Na4LiOsO6 (No. 12) was studied in r2SCAN shifted to the HSE06 gap, where its direct absorption coefficient at 589 nm equals 2.5 per μm.
Within r2SCAN+U+rVV10 shifted to the HSE06 gap, AgCo2F12 (No. 2) is found to have a direct absorption coefficient at 589 nm of 33 per μm.